{"compound": "wurtzite ZnO", "space_group": "P63mc", "system": "Ag on Zn's site next to Sn on Zn's site, charge +2, spin 1/2, about C1 symmetry", "method": "DD-PBE0 on HSE06 geometries", "integrated spin density summed over all Ag sites [electrons]": 0.42, "integrated spin density summed over all O sites [electrons]": 0.55, "integrated spin density summed over all Sn sites [electrons]": 0.00, "integrated spin density summed over all Zn sites [electrons]": 0.03}
{"compound": "tetragonal TiSrO₃", "system": "Ag substituting for Ti, spin-1/2 center with charge -2 and approximate inversion symmetry (Ci)", "method": "PBEsol on HSE06 geometries", "remark": "some of the distortion may be the host's own", "integrated spin density summed over all Ag sites [electrons]": 0.45, "integrated spin density summed over all O sites [electrons]": 0.48, "integrated spin density summed over all Sr sites [electrons]": -0.01, "integrated spin density summed over all Ti sites [electrons]": 0.08}